Simulation summary

Within Stillinger-Weber (force field), ordered HgS0.25Se0.5Te0.25 (I-42m) is found to have a V/N of 28.6 Å³/atom.
Hg3SnPb2As3Sb3 (Cm) was studied in PET-MAD-S 1.6 (machine-learned potential) (remark: without LO-TO splitting), where its highest-frequency Γ mode without LO–TO splitting equals 214 1/cm.
Within r2SCAN+D3(BJ), CdAl2O4 (R3m) is found to have an effective mass of electrons of 0.37 m_e.
ordered Mg0.5Zn0.5HfPt2 (R-3m) was studied in PET-OMat-S (machine-learned potential), where its V/N equals 16.9 Å³/atom.
Ni7Li3 (C2/m) was studied in MACE-MPA-0 (machine-learned potential) (remark: without LO-TO splitting), where its highest-frequency Γ mode without LO–TO splitting equals 476 1/cm.
Within vdW-DF-C09, paramontroseite VO2 (Pnma) is found to have a magnetic moment per atom of 0.33 μ_B/atom.
Within rVV10, C6H17SbN2O5 (P-1) (same cell size and shape as C6H17AsN2O5) is found to have an effective mass of electrons of 1.28 m_e.
Within rVV10, Kr (Im-3m) (external pressure of 2 GPa) is found to have a V/N of 35.2 Å³/atom.
Within HSE06 hybrid DFT, Ag2HfS2Se (C2/m) (+2% [010] uniaxial strain) is found to have a longest center-to-vertex distance in the Se coordination polyhedron of 3.118 Å and an average Poisson strain of -0.655 %.
Within PET-OMat-S (machine-learned potential), YbScRh2Te2 (P-4m2) is found to have a V/N of 21.7 Å³/atom.
Within HSEsol, PdAgSb4 (P4/mmm) is found to have an average DOS within approximately ±0.2 eV of the Fermi level of 0.340 states/eV per atom.
ordered Sr0.5Ca0.5B2C2 (P4/nbm) was studied in PET-OMAD-S (machine-learned potential), where its bulk elastic modulus equals 135 GPa.